Computed values

Formula  Case  Theory  Remark  Formation energy relative to monoclinic P21/c bulk and gas-phase H2O at 0 K [meV per cation]  Bulk energy difference ΔE, parent phase minus monoclinic (P21/c) phase [meV per cation]
antipolar Pbca HfO2 (011) slab in vacuum (8 cation layers)  indexed with a = 10.0 Å, b = 5.2 Å, c = 5.0 Å, coverage of 3 H2O per 72 Å² on each surface  r2SCAN+rVV10  not checked against measurements  225.5  24.0